Computed values

r2SCAN+rVV10 with HSE06 band edges predicts that Ni on As's site in InAsS3 [Cmc21] has a charge-state transition level (+1/0) referenced to the VBM of 0.00 eV, a charge-state transition level (+1/0) under the CBM of 1.50 eV, a charge-state transition level (0/-1) referenced to the VBM of 0.26 eV, a charge-state transition level (0/-1) under the CBM of 1.24 eV, a charge-state transition level (-1/-3) referenced to the VBM of 1.07 eV and a charge-state transition level (-1/-3) under the CBM of 0.43 eV. r2SCAN with HSE06 band edges gives the Mg_Ca defect in CaMgSi [#62] (in the growth that favours it most) a formation energy (EF = Eg/2) of 0.33 eV. r2SCAN+U gives a (112) slab of CrVO4-type VPO4 (outermost layer O, subsurface O, from the bulk band edges) an E_vac − E_VBM of 6.57 eV. r2SCAN+rVV10 gives a randomly substituted solid solution of CdxAg1−xS (x = 0.938) [#186] a volume of 24.9 A^3/atom. DD-RSH-CAM predicts that interstitial H in MoSeS [P-3m1] has a charge-state transition level (+1/0) referenced to the VBM of 0.97 eV and a charge-state transition level (+1/0) under the CBM of 0.30 eV. r²SCAN gives a (11-1) slab of Cu2Al2TeS3 [#5] (outermost layer CuAlTeS, subsurface Cu and, on the other side, outermost layer Al, subsurface 2 S) an averaged surface energy E_surf of 0.52 J/m2 and a half the trace of the mean surface stress tensor (tensile positive) of 0.4 N/m. r2SCAN+rVV10 with HSE06 band edges gives Sm on Hg's site in HgCdS2 [Pmn21] (in the growth that favours it most) a formation energy (EF = Eg/2) of 0.60 eV. r2SCAN with HSE06 band edges gives the As_Ge defect in trigonal K2GeF6 (remark: further charges may be stable) an E_ZPL (hole capture, initial charge -1) of 5.59 eV, a reorganisation energy λ for hole capture by a centre of charge -1 of 2.04 eV, a ⟨ħω⟩ (h⁺ capture, initial q = -1) of 51 meV, a S (Huang–Rhys, lower bound) for h⁺ capture at q = -1 of 40.0, a classical activation barrier to radiationless hole capture at a centre of charge -1 of 1.55 eV and a luminescence peak if a centre of charge -1 captures a hole radiatively of 3.55 eV. r2SCAN with HSE06 band edges gives P on Ge's site in BaGe2 [Pnma] (site 4c at 0.2 0.25 0.46, in the growth that favours it most) (remark: further charges may be stable) a formation energy (charge +1, Fermi level at VBM) of -0.11 eV and a formation energy (charge -1, Fermi level at VBM) of 1.70 eV. r2SCAN with HSE06 band edges predicts that the V_S defect in Mg4CdS5 [#119] (site 4f at 0 0.5 0.05, in the growth that favours it most) has a formation energy (charge +2, Fermi level at VBM) of -1.44 eV, a formation energy (charge +1, Fermi level at VBM) of 0.50 eV, a formation energy (charge 0, Fermi level at VBM) of 1.83 eV, a formation energy (charge -1, Fermi level at VBM) of 5.55 eV and a formation energy (charge -2, Fermi level at VBM) of 9.59 eV. r²SCAN gives a (101) slab of SmPt2Si2 [#129] (outermost layer PtSi, subsurface PtSi and PtSi) a work function Φ of 4.98 eV. HSE gives a Mg_Zr-Ti_Zr pair in monoclinic ZrO2 (remark: shallow levels aren't counted) a min. stable charge state of -3 e. r2SCAN with HSE06 band edges gives the Au_Si defect in Si a ZPL (e⁻ capture at q = +1) of 0.70 eV, a Franck–Condon relaxation energy on electron trapping by the +1 charge state of 0.13 eV, an average phonon energy for electron capture in charge state +1 of 36 meV, a lower bound to the Huang-Rhys S factor for electron capture at a centre in charge state +1 of 3.7, a classical activation energy for non-radiative electron capture by a centre of charge +1 of 0.60 eV and a PL peak position for radiative electron capture by the +1 charge state of 0.56 eV. r2SCAN with HSE06 band edges gives the H_i defect in marcasite-type RuTe2 [#58] (in the growth that favours it most) a formation energy (charge +1, Fermi level at VBM) of 1.16 eV and a formation energy (charge -1, Fermi level at VBM) of 2.91 eV. HSE predicts that V on Sc's site in ScGa7N8 [Cm] (remark: further charges may be stable) has an E_ZPL (hole capture, initial charge 0) of 2.05 eV, a reorganisation energy λ for hole capture by a centre of charge 0 of 0.69 eV, a ⟨ħω⟩ (h⁺ capture, initial q = 0) of 81 meV, a S (Huang–Rhys, lower bound) for h⁺ capture at q = 0 of 8.5, a classical activation barrier to radiationless hole capture at a centre of charge 0 of 0.68 eV and a luminescence peak if a centre of charge 0 captures a hole radiatively of 1.37 eV. r²SCAN predicts that a (100) slab of Ba2Rh3IrGe4 [#115] (outermost layer BaRh2Ge2, subsurface BaRhIrGe2) has a work function Φ of 3.74 eV. r²SCAN gives a (110) slab of quadruple perovskite PrCu3Ru4O12 (outermost layer 2 O, subsurface O) an averaged surface energy E_surf of 1.57 J/m2 and a half the trace of the mean surface stress tensor (tensile positive) of 1.3 N/m. r²SCAN gives a (100) slab of Hf2Al [#140] (outermost layer half a plane of Al, subsurface Hf) a vertical relaxation of surface aluminum (negative towards the centre of the slab) of 0.06 angstrom. r²SCAN predicts that the (011) surface of Y4RhPt3 [Pmm2] (ending in Pt over Y, Y, Pt and Rh and, on the other side, ending in Pt over Y, Y and Rh) has an averaged surface energy E_surf of 1.52 J/m2 and a half the trace of the mean surface stress tensor (tensile positive) of 0.6 N/m. r2SCAN with HSE06 band edges gives the Ba_Au defect in BaAu2O4 [#88] an unpaired-electron count n_unp at a net charge of 0 of 1 and an unpaired-electron count n_unp at a net charge of -1 of 0.00. r²SCAN predicts that a (100) slab of LaNiSb [#216] (outermost layer LaSb, subsurface Ni, from the bulk band edges) has an E_vac − E_VBM of 3.30 eV. r²SCAN gives a single tin impurity atom in L12-ordered CoPt3 (remark: it replaces Co; with a chemical potential of -0.44 eV for the replaced atom) a solution energy relative to the elemental solute of -1.01 eV. r²SCAN gives the (001) surface of Ruddlesden-Popper Sr2TiO4 [I4/mmm] (ending in O over Sr) a tensile surface stress τ averaged over in-plane directions of 1.4 N/m. r²SCAN predicts that a dilute Al solute in Sr2RhO4 [I4/mmm] (remark: it replaces Rh; with a chemical potential of -1.28 eV for the replaced atom) has a solution energy relative to the elemental solute of -7.33 eV.